Compound	Symmetry	Theory	Result
TiV2Ir9	P4/mmm	r2SCAN meta-GGA	permittivity at 633 nm (ε1) 3.5; permittivity at 633 nm (ε2) 49
NiIr5Zn6	Cmmm	r2SCAN meta-GGA	unscreened plasma energy of free electrons 6.17 eV; least unscreened plasma energy over polarisations 5.77 eV; lowest plasmon 19.97 eV; plasmonic quality −ε1/ε2 at 633 nm 0.27; sunlight absorbed by an opaque piece 35 %; daylight through a 10 nm film 34 %
monoclinic NiCa2Sr	C2/m	r2SCAN meta-GGA	mean Bader charge (Ca) 0.99 e; mean Bader charge (Ni) -2.12 e
tetragonal MnCs4S4	P42/nmc	r²SCAN+rVV10	magnetisation 0.11 T
monoclinic VLiF4	P2/c	r²SCAN+U	effective density of valence states at 300 K 3.1e+21 per cm³; distance to the next valence band of its spin 0.00 eV
monoclinic RhH2F6	C2/c	r²SCAN+rVV10	nearest neighbours (H–F) 0.94 Å; nearest neighbours (Rh–F) 1.83 Å
orthorhombic CrVB4	Immm	r2SCAN meta-GGA	plasma frequency 3.81 eV; rms Fermi velocity 3.30 ×10⁵ m/s; resistivity times mean free path 12.3 ×10⁻¹⁶ Ω m²; lowest plasma frequency 3.40 eV; highest plasma frequency 4.05 eV; resistivity times mean free path along best axis 10.2 ×10⁻¹⁶ Ω m²
Au5Al	C2/m	r2SCAN meta-GGA	states at the Fermi level 0.27 per eV per atom
monoclinic PtCoGe2	P21/m	r2SCAN meta-GGA	volume 14.6 Å³/atom
tetragonal BiPt2Zr2	P4/mbm	r2SCAN meta-GGA	electrons per atom (filled shells, Bi 6p) 3.4; band centre from the Fermi level (filled shells, Bi 6p) -3.90 eV
triclinic BCAO	P-1	r²SCAN+U shifted to the HSE06 gap	onset of direct absorption at 1 per μm 4.54 eV; calculated onset above band gap 0.42 eV; onset of direct absorption at 10 per μm 5.53 eV; direct absorption at 589 nm 0.00 per μm; efficiency of an ideal solar cell 0.5 μm thick by direct absorption 0.0 %
monoclinic ScErO2Te	P21/m	r2SCAN meta-GGA	hole mass (along b) 0.20 m_e; hole mass (normal to the ab plane) 1.5 m_e; hole mass (along a) 9.3 m_e
orthorhombic V2TaP	Cmcm	r2SCAN meta-GGA	elastic constant (C44) 122 GPa; elastic constant (C55) 133 GPa; elastic constant (C66) 134 GPa
GaSi2HS	R3m	r²SCAN+rVV10 shifted to the HSE06 gap	calculated onset above band gap 0.75 eV; onset of direct absorption at 10 per μm 3.82 eV; direct absorption at 589 nm 0.084 per μm; efficiency of an ideal solar cell 0.5 μm thick by direct absorption 8.5 %
monoclinic Na2Zn3Se4O12	C2/c	r²SCAN shifted to the HSE06 gap	refractive index at long wavelengths 1.79; electronic permittivity 3.21; refractive index at 589 nm 1.82; birefringence at long wavelengths 0.090; birefringence at 589 nm 0.096; Abbe number 37
monoclinic Sn2Ga	C2/m	r2SCAN meta-GGA	interband ε2 (3 eV) 9.7; interband ε2 (5 eV) 1.8
cubic BiPdLa	F-43m	r²SCAN+rVV10	electron density of states mass 2.5 m_e; effective density of conduction states at 300 K 1e+20 per cm³; distance to the next conduction band 1.58 eV; hole mass 0.24 m_e; hole density of states mass 0.60 m_e; effective density of valence states at 300 K 1.2e+19 per cm³
Li2HgCdI6	R3	r²SCAN+rVV10	volume 33.3 Å³/atom
monoclinic CoAgF4	C2/m	r²SCAN+U	electron density of states mass 35 m_e; effective density of conduction states at 300 K 5.1e+21 per cm³; distance to the next conduction band of its spin 0.00 eV; hole mass 4.6 m_e; hole density of states mass 8.9 m_e; effective density of valence states at 300 K 6.7e+20 per cm³
rhombohedral ordered Sr2PI0.5Br0.5	R-3m	r²SCAN+rVV10	electron mass (in the ab plane) 0.44 m_e; electron mass (along c) 0.46 m_e
rhombohedral nickel perchlorate	R-3	r²SCAN+rVV10	electron mass (in the ab plane) 28 m_e; electron mass (along c) 37 m_e
tetragonal Ga2BeS4	I-4	r2SCAN meta-GGA	mean Bader basin volume (Be) 2.1 Å³; mean Bader basin volume (Ga) 12.3 Å³; mean Bader basin volume (S) 26.9 Å³
monoclinic Ga2ZnAg6	C2/m	r2SCAN meta-GGA	states at the Fermi level per eV per atom of its element (Ag 4d) 0.044; states at the Fermi level per eV per atom of its element (Zn 3d) 0.005; states at the Fermi level per eV per atom of its element (Ga 4s) 0.10; states at the Fermi level per eV per atom of its element (Ga 4p) 0.37
HfZrNi2Cu2In2	P-4m2	r2SCAN meta-GGA	bulk modulus 145 GPa